According to r²SCAN+rVV10, the reaction Si-Si + HCl → Si-Cl + H-Si of one molecule with one Si-Si bond in glassy SiO_x at x = 1.75 (Si40O70 structural model) (at one 2.35 Å bond picked for a low transition state, with the attacked Si bonded to 3 O and 1 Si, and the leaving Si to 3 O and 1 Si at angles of 102°, 103° and 132° to the bond) (remark: not checked against measurements; the glass is a bond-switching model) has an energy of the pre-reaction complex relative to the gas-phase molecule and the bare glass of -0.38 eV.

At the PBE0-D3(BJ) on r²SCAN+rVV10 geometries level, the reaction Si-Si + HCl → Si-Cl + H-Si of one molecule with one Si-Si bond in hydrogenated silicon-rich silicon nitride (SRN, a-SiN:H, H atomic fraction 13%) represented by Si52N56H16 (at one 2.43 Å bond picked for a low transition state, with the attacked Si bonded to 3 N and 1 Si, and the leaving Si to 1 H, 2 N and 1 Si at angles of 106°, 110° and 117° to the bond) (remark: not checked against measurements; the glass is a bond-switching model) shows an energy of the pre-reaction complex relative to the gas-phase molecule and the bare glass of -0.50 eV.

At the r²SCAN on r²SCAN+rVV10 geometries level, the reaction Si-H + CH3OH → Si-OCH3 + H2 of one molecule with one Si-H bond in amorphous SiC:H with a hydrogen content of 42 at.% (simulation cell Si40C44H60) (at one 1.5 Å bond picked for a low transition state and for a low product, with the attacked Si bonded to 1 H and 3 C, and the leaving H to 1 Si) (remark: not checked against measurements; the glass is a bond-switching model) shows an energy of the pre-reaction complex relative to the gas-phase molecule and the bare glass of 0.16 eV.

At the PBE0-D3(BJ) on r²SCAN+rVV10 geometries level, the reaction Ge-S + H2S → Ge-SH + H-S of one molecule with one Ge-S bond in amorphous GeS2 (at one 2.21 Å bond picked as typical, with the attacked Ge bonded to 4 S, and the leaving S to 2 Ge at an angle of 98° to the bond) (remark: not checked against measurements; a learned potential made the glass) shows an energy of the pre-reaction complex relative to the gas-phase molecule and the bare glass of 0.19 eV.

According to rev-vdW-DF2 on r²SCAN+rVV10 geometries, the reaction Si-N + H2S → Si-SH + H-N of one molecule with one Si-N bond in Si2N2O in non-crystalline form (at one 1.75 Å bond picked as typical, with the attacked Si bonded to 1 O and 3 N, and the leaving N to 3 Si at angles of 87° and 134° to the bond) (remark: not checked against measurements; a learned potential made the glass) has an energy of the pre-reaction complex relative to the gas-phase molecule and the bare glass of 0.09 eV.

At the rev-vdW-DF2 on r²SCAN+rVV10 geometries level, the reaction Zn-O + H2S → Zn-SH + H-O of one molecule with one Zn-O bond in InGaZnO4 in non-crystalline form (at one 2 Å bond picked for a low transition state, with the attacked Zn bonded to 4 O, and the leaving O to 1 Ga, 2 Zn and 1 In at angles of 111°, 120° and 122° to the bond) (remark: not checked against measurements; a learned potential made the glass; other bonds change too; the search is unsure in glasses with a metal) shows an energy of the pre-reaction complex relative to the gas-phase molecule and the bare glass of 1.87 eV.

At the r²SCAN on r²SCAN+rVV10 geometries level, the reaction Se-Se + CH3OH → Se-OCH3 + H-Se of one molecule with one Se-Se bond in GeSe2 in non-crystalline form (at one 2.35 Å bond picked as typical, with the attacked Se bonded to 1 Se and 1 Ge, and the leaving Se to 1 Se and 1 Ge at an angle of 100° to the bond) (remark: not checked against measurements; a learned potential made the glass) shows an energy of the pre-reaction complex relative to the gas-phase molecule and the bare glass of -0.11 eV.

According to rev-vdW-DF2 on r²SCAN+rVV10 geometries, the reaction Si-H + HBr → Si-Br + H2 of one molecule with one Si-H bond in a-SiCN:H with 21 at.% H (modeled as Si46N32C26H28) (at one 1.49 Å bond picked for a low transition state, with the attacked Si bonded to 1 H and 3 C, and the leaving H to 1 Si) (remark: not checked against measurements; the glass is a bond-switching model; this glass's gap and easiest reactions may be those of defects) has an energy of the pre-reaction complex relative to the gas-phase molecule and the bare glass of -0.11 eV.